Compound & Symmetry & System & Method & Work function [eV] \\
\hline
AgCu7(110) surface & P4/mmm, #123 & 5.5 Å film & DFT-r2SCAN & 4.51 \\